Calculated properties

Formula	Space group	Case	Functional	Result
MoMn₂B₄ (100) surface	Immm	7.5-Å-thick slab	HSE06	density of states within about 0.2 eV of the Fermi energy 0.218 states/eV per atom; electron spin polarization in an energy window around E_F 5.49 %; maximum spin magnetic moment on a single atom 3.295 Bohr magnetons
TiNb₅ (100) surface	Cmmm	4.6-Å-thick slab	PBEsol	density of states within about 0.2 eV of the Fermi energy 1.468 states/eV per atom